Compound  Space group  Case  Functional  Remark  Isotropic HFCC for ¹³C [MHz]  Dipolar part of the ¹³C hyperfine interaction, (A∥ − A_iso)/2 [MHz]
4H-SiC  P63mc  Os on Si's site, 4H polytype, charge -1, spin 1/2, on the hexagonal site of Si, about Cs symmetry, nucleus: C with 3 Si at 1.83 to 1.84 Å and 1 Os at 2.06 Å, 2.06 Å from the atom with the most spin  r2SCAN on HSE06 geometries  in a test radical the isotropic part was over 25% off the all-electron value  11.3  5.77
cubic diamond (carbon)  -  silver at a substitutional site (Ag_C), charge +1, spin 1, about C3v symmetry, nucleus: C with 4 C at 1.51 to 1.56 Å and 1 Ag at 2.50 Å, 1.51 Å from the atom with the most spin, mean of 3 alike  r2SCAN on HSE06 geometries  in a test radical the isotropic part was over 25% off the all-electron value  -7.81  0.62